Calculated properties

## Sr2Pd7ZnP3 (I-4m2)
DFT-r2SCAN results
mean Sr Bader volume: 16.8 Å^3
mean Pd Bader volume: 18.4 Å^3
mean Zn Bader volume: 12.0 Å^3
mean P Bader volume: 17.6 Å^3

## K₂ThTe₃O₁₂ (Pnma)
DFT-r2SCAN results
mean K Bader volume: 20.4 Å^3
mean Th Bader volume: 16.7 Å^3
mean Te Bader volume: 8.6 Å^3
mean O Bader volume: 14.9 Å^3

## CaH₄P₂O₈ (P-1)
DFT-r2SCAN results
mean Ca Bader volume: 13.0 Å^3
mean H Bader volume: 1.4 Å^3
mean P Bader volume: 2.9 Å^3
mean O Bader volume: 17.0 Å^3

## CsCr3S5 (C2/m)
DFT-r2SCAN results
mean Cs Bader volume: 32.8 Å^3
mean Cr Bader volume: 9.7 Å^3
mean S Bader volume: 24.0 Å^3

## RbNiUTe₃ (P2₁/m)
r²SCAN+rVV10 results
mean Rb Bader volume: 28.6 Å^3
mean Ni Bader volume: 15.2 Å^3
mean U Bader volume: 22.5 Å^3
mean Te Bader volume: 42.6 Å^3

## LaAsS₃ (Pna2₁)
DFT-r2SCAN results
mean La Bader volume: 21.4 Å^3
mean As Bader volume: 16.5 Å^3
mean S Bader volume: 27.3 Å^3

## Mg5IrPd4 (P4/mmm)
DFT-r2SCAN results
mean Mg Bader volume: 5.3 Å^3
mean Ir Bader volume: 26.8 Å^3
mean Pd Bader volume: 25.3 Å^3

## SrAgGe2 (P21/m)
DFT-r2SCAN results
mean Sr Bader volume: 19.7 Å^3
mean Ag Bader volume: 22.9 Å^3
mean Ge Bader volume: 24.9 Å^3

## Hg₃PaTe₂Cl₆ (P2₁/c)
r²SCAN+rVV10 results
mean Hg Bader volume: 26.7 Å^3
mean Pa Bader volume: 19.6 Å^3
mean Te Bader volume: 35.4 Å^3
mean Cl Bader volume: 32.1 Å^3

## La₅RuSi₂ (Pbam)
DFT-r2SCAN results
mean La Bader volume: 25.5 Å^3
mean Ru Bader volume: 31.5 Å^3
mean Si Bader volume: 34.8 Å^3

## C₆H₄O₂N₂ (P-1)
r²SCAN+rVV10 results
mean C Bader volume: 9.9 Å^3
mean H Bader volume: 6.4 Å^3
mean O Bader volume: 15.0 Å^3
mean N Bader volume: 12.0 Å^3

## KMgP (P4/nmm)
DFT-r2SCAN results
mean K Bader volume: 23.0 Å^3
mean Mg Bader volume: 6.6 Å^3
mean P Bader volume: 45.3 Å^3

## Ti₃CoIr₂ (Cmmm)
DFT-r2SCAN results
mean Ti Bader volume: 9.2 Å^3
mean Co Bader volume: 15.3 Å^3
mean Ir Bader volume: 21.7 Å^3

## Sr₂Rh (Pnma)
DFT-r2SCAN results
mean Sr Bader volume: 22.6 Å^3
mean Rh Bader volume: 45.0 Å^3

## C9H13FN6O3 (P-1)
r²SCAN+rVV10 results
mean C Bader volume: 7.5 Å^3
mean H Bader volume: 3.9 Å^3
mean O Bader volume: 17.5 Å^3
mean N Bader volume: 14.8 Å^3
mean F Bader volume: 15.7 Å^3

## LiAc₃Mn₂O₉ (P-3m1)
r²SCAN+U results
mean Li Bader volume: 2.7 Å^3
mean Mn Bader volume: 6.4 Å^3
mean Ac Bader volume: 19.4 Å^3
mean O Bader volume: 11.7 Å^3

## Ta₃Al₂Si₄ (C2)
DFT-r2SCAN results
mean Ta Bader volume: 16.2 Å^3
mean Al Bader volume: 9.1 Å^3
mean Si Bader volume: 17.2 Å^3

## Bi₂ThO₄Se (P4/mmm)
DFT-r2SCAN results
mean Bi Bader volume: 19.3 Å^3
mean Th Bader volume: 16.9 Å^3
mean O Bader volume: 12.9 Å^3
mean Se Bader volume: 31.3 Å^3

## RbSrSiO₃(OH) (P2₁)
DFT-r2SCAN results
mean Rb Bader volume: 23.2 Å^3
mean Sr Bader volume: 18.2 Å^3
mean H Bader volume: 1.4 Å^3
mean Si Bader volume: 3.0 Å^3
mean O Bader volume: 17.4 Å^3

## MnCo6In5 (Cmmm)
DFT-r2SCAN results
mean Mn Bader volume: 12.2 Å^3
mean Co Bader volume: 13.9 Å^3
mean In Bader volume: 16.4 Å^3

## Rb₂Cu₂ThS₄ (C2/m)
DFT-r2SCAN results
mean Rb Bader volume: 27.5 Å^3
mean Cu Bader volume: 13.6 Å^3
mean Th Bader volume: 20.4 Å^3
mean S Bader volume: 29.3 Å^3

## YZr₂Ga₉ (P4/mmm)
DFT-r2SCAN results
mean Y Bader volume: 14.7 Å^3
mean Zr Bader volume: 15.1 Å^3
mean Ga Bader volume: 18.6 Å^3

## Zr₄RuCu₃ (P4/mmm)
DFT-r2SCAN results
mean Zr Bader volume: 14.9 Å^3
mean Ru Bader volume: 23.8 Å^3
mean Cu Bader volume: 18.2 Å^3

## SrCaSn₂O₆ (Pmc2₁)
DFT-r2SCAN results
mean Sr Bader volume: 15.6 Å^3
mean Ca Bader volume: 11.9 Å^3
mean Sn Bader volume: 9.7 Å^3
mean O Bader volume: 13.6 Å^3